Within DFT-PBE, TiMo₃N₄ [P6̄m2] is found to have an energy of formation of -0.7 eV per atom.
Within DFT-PBE, Cs₂Fe₅Sb₄ [Cmcm] is found to have a theoretical gap between filled and empty bands at the mesh's k-points, which can be wider than the band gap (0 if under 0.1 eV) of 0.00 eV.
Within DFT-PBEsol, Ag2NiSn [Fm-3m] (on the lattice of Cu2NiSn) is found to have a net moment of 0.0 μB per atom.
TiMoCo₆ [P6̄m2] was studied in DFT (LDA), where its density of states within about 0.2 eV of the Fermi level equals 0.995 states/eV per atom.